Computed values

compound, space group, system, theory, remark, result
beta-Si3N4, "P6_3/m, No. 176", "C–Ge defect pair (C_Si–Ge_Si), total magnetic moment 1 μB for q = -1 and 0 μB for q = -2", DFT-r2SCAN, "from an extrapolated curve; such barriers missed their lab check, and real ones can be far lower", "Eb,p (classical, CC diagram, q = -2 before capture) 0.76 eV"
monoclinic HfO2, P21/c, "interstitial H next to interstitial O, net spin 1 μB at charge -2 and 0 μB at charge -3, in a metastable form at charge -3", DFT-r2SCAN, one charge is never the lowest (negative U); the pair isn't bound at some charges, total mass-weighted distortion ΔQ (-2/-3) 9.91 amu^½ Å; maximum ionic displacement between the -2 and -3 charge states 1.01 angstrom